Computed values

Crystal	Space group	Case	Theory	Remark	Log10 of the permeability in atoms/(m s) (100 °C)	Log10 of the permeability in atoms/(m s) (400 °C)	Log10 of the permeability in atoms/(m s) (800 °C)
TiSi2	Cmcm	F migration by the interstitial mechanism, in the fastest direction, along [001], under 1 bar each of HF and H2, as if the solution stayed dilute and no compound formed	r2SCAN+rVV10 + harmonic transition-state theory on rescaled r2SCAN geometries and vibrations	not checked against measurements	-29.8	-8.7	1.1
Cu	Fm-3m	S migration by the interstitial mechanism, under 1 bar each of H2S and H2, as if the solution stayed dilute and no compound formed	r2SCAN + harmonic transition-state theory	not checked against measurements; the small cell strains the saddle, raising its energy	-26.9	-5.8	4.1
Mo	Im-3m	migration of the fluorine interstitial, under 1 bar each of HF and H2, as if the solution stayed dilute and no compound formed	PBEsol + harmonic transition-state theory on rescaled r2SCAN geometries and vibrations	not checked against measurements	-45.2	-17.3	-4.2
CoSi	P2_13	migration of the fluorine interstitial, under 1 bar of F2, as if the solution stayed dilute and no compound formed	RPBE + harmonic transition-state theory on rescaled r2SCAN geometries and vibrations	not checked against measurements	-29.0	-7.9	2.0